{"compound": "single carbon atom on a pristine suspended single-layer 1H-WS2 membrane", "system": "at the transition state for permeation", "method": "r²SCAN+rVV10", "remark": "the top is a crossing of two spin states, not a saddle", "calculated Γ–Γ electronic gap with 81 membrane atoms per supercell [eV]": 0.51}
{"compound": "one Ar atom on free-standing monolayer 1H-MoSe2 with one Se vacancy in the upper face", "system": "in its physisorption well on the upper side", "method": "HSE06-D3(BJ) on r²SCAN+rVV10 geometries", "calculated Γ–Γ electronic gap with 80 membrane atoms per supercell [eV]": 1.59}